Si(111), with one OH on each top Si atom, gain peak (mostly the antisymmetric Si-O stretch of O bonded to two Si) in the infrared difference spectrum (after less before, reacting groups only, field normal to the surface, 20 cm-1 line width) of the step O-H* + SiMe3(NMe2) → O-SiMe3* + HNMe2, 1.2 nm² cell by r2SCAN+rVV10 (remark: an idealized termination; the product may have lower forms) -> harmonic wavenumber 1089 cm-1
4H-silicon carbide, Cl-P pair (Cl_C–P_C), 4H polytype, charge 0, Cs symmetry, local vibrational mode: the highest of 3, mainly a stretch of Si-P, in a phonon gap by DFT-r2SCAN (remark: its lab check passed, but had no case like this) -> harmonic wavenumber 678 cm-1
a-InZnO (In:Zn = 1:5), In atom (neighbours O at 2.07, 2.17, 2.23, 2.41 and 2.45 Å; H at 1.78 Å; nearest metal Zn at 2.98 Å; 1.78 Å from the defect) at interstitial H (charge -1; as H on metal; nearest metals In at 1.8 Å, Zn at 2.7 Å, In at 2.8 Å, Zn at 2.9 Å and Zn at 2.9 Å) by HSE06 on r2SCAN geometries (remark: such values missed their lab check, which had only other elements; a learned potential made the glass; usually not the lowest form at this charge; includes a lasting rearrangement of the glass) -> quadrupole coupling C_Q of ¹¹⁵In -451 MHz, field-gradient asymmetry η 0.29
the gas-phase reaction Ru(dmpd)2 + Si(OH)(NH2)3 → Ru(OSi(NH2)3)(dmpd) + Hdmpd, second reactant: a molecular model of a silanol on nitride; surface modeled: silicon nitride; Hdmpd: 2,4-dimethyl-1,3-pentadiene, dmpd: 2,4-dimethylpentadienyl by PW6B95-D3(BJ)//ωB97X-D3(BJ) (remark: not checked against measurements; the new group bends back onto the metal, which a surface may not allow) -> reaction enthalpy at 298 K 82.7 kJ/mol
TaB2 (space group P6/mmm), V on Ta's site by PBEsol on r2SCAN geometries -> magnetic moment of V 0 μB
the reaction CH3CH2CH2C* → CH3CH2CHC* + H* on Ir(100) by rev-vdW-DF2 (remark: not checked against measurements) -> reaction energy (each species adsorbed separately) -0.10 eV
clean InAs (110) facet, reaction Bi(CH3)3(g) → Bi(CH3)2* + CH3* (dissociative adsorption; Bi(CH3)2 goes to the As atom and CH3 to the In atom) at two bonded surface atoms (bare In and bare As), surface supercell of 1.57 nm² by RPBE//r2SCAN+rVV10 (remark: not checked against measurements) -> adsorption energy before reaction (negative if bound) 0.05 eV, reaction energy (from the separated reactants to the product) -0.12 eV
P63mc phase of ZnO incorporating 2.6×10²¹ Tl atoms per cm³ in place of 6.25% of its Zn atoms, neutral dopants arranged periodically, fixed undoped r2SCAN cell, without spin-orbit interaction by HSE06 on r2SCAN geometries (remark: not checked against measurements; its carriers are neither clearly free nor bound) -> shift of the valence band edge on doping (aligned at the host's cores) 0.013 eV, spectral weight kept by the valence band edge 88 %, share of the valence band edge on Tl 0.6 %
amorphous Ga-Zn oxide (Ga:Zn = 1:1), O atom (bonded to 1 Ga and 3 Zn; 3.93 Å from the defect) at interstitial H (charge -1; as a hydroxyl; nearest metals Zn at 2.6 Å, Ga at 2.6 Å, Zn at 2.7 Å, Zn at 2.8 Å and Ga at 2.9 Å) by LAK on r2SCAN geometries (remark: such values missed their lab check; a learned potential made the glass; metals trap two of the electrons) -> quadrupole coupling C_Q of ¹⁷O 2.96 MHz
aluminum nitride, Mg-Y pair (Mg_Al–Y_Al), most stable configuration of each charge state by HSEsol (remark: not checked against measurements) -> lowest principal value of the elastic dipole (positive if it expands the crystal) (charge +1, Fermi level at the valence band top) 19.8 eV, middle principal value of the elastic dipole (positive if it expands the crystal) (charge +1, Fermi level at the valence band top) 21.7 eV, highest principal value of the elastic dipole (positive if it expands the crystal) (charge +1, Fermi level at the valence band top) 24.3 eV
reaction tmm* → CH2CCH2* + CH2* on Al-terminated NiAl(100), tmm: trimethylenemethane by rev-vdW-DF2 -> C-C distance in the transition state (breaking bond) 2.13 Å, magnitude of the transition state's imaginary frequency (rigid slab) 335 cm-1, net Bader charge on the adsorbate in the transition state -2.62 e, zero-point correction to the forward barrier -0.14 eV
P42/nmc-phase ZrO2 (tetragonal), in-plane cell vectors of the polar phase's (101) plane scaled by -3% biaxial strain, own orientation of lowest energy by DFT-r2SCAN (remark: the same calculation in r2SCAN+rVV10 missed its lab check) -> energy relative to the polar Pca21 film 22.1 meV per formula unit
sinoite (disilicon dinitride oxide), C-C pair (C_N–C_N), charge -1, spin 1/2, about C1 symmetry, nucleus: Si with 1 O at 1.64 Å, 1 N at 1.75 Å and 2 C at 1.75 to 1.80 Å, 1.8 Å from the atom with the most spin by DFT-HSE06 (remark: the isotropic part lacks core polarization) -> isotropic ²⁹Si hyperfine coupling a 36.1 MHz, axial ²⁹Si hyperfine coupling b (A∥ = a + 2b) -0.64 MHz
neutral aqueous hydrolysis of Si(GeH3)(OH)2–GeH3 (a cluster mimicking SiGe) at the Si–Ge bond, 2 additional explicit water molecules, pure water, direct pathway without an adduct, not the lowest path found by PBE0-D3(BJ)/SMD//B3LYP-D4 (remark: this method missed its lab check; ωB97M-V's barriers for Ge and SiGe are far above those from measured etch rates) -> Gibbs energy barrier at 25 °C (largest rise from the reactants or any minimum reached first) 86.3 kJ/mol
ordered In0.5Al0.5P (space group P-4m2, no. 115), Cr at an interstitial site (Cr_i) by DD-RSH-CAM (remark: a lower state may be missing; this method missed its lab check on levels) -> zero phonon line (electron capture at charge +2) 1.99 eV, relaxation energy (electron capture at charge +2) 0.18 eV, mean phonon energy (electron capture at charge +2) 38 meV, lower bound on the Huang Rhys factor (electron capture at charge +2) 4.8, classical barrier to nonradiative capture (electron capture at charge +2) 4.49 eV, emission peak if radiative (electron capture at charge +2) 1.81 eV
Ag segregant at the O-terminated Cu(111)/α-Al2O3(0001) coincidence interface, 1 solute per 0.72 nm², 13:4 surface unit cell match, twist angle 13.9°, Al2O3 strain -4.2% and -4.2% by DFT-PBEsol (remark: the same calculation in r2SCAN missed its lab check; an idealized interface, with no sites tried inside the Al2O3; the conductor would break within itself first; the fracture surfaces are metastable; the bare oxygen-rich face may have a lower form) -> Rice-Wang change in the work of separation per solute atom (negative if embrittling) (solute on the Cu fracture surface) -0.83 eV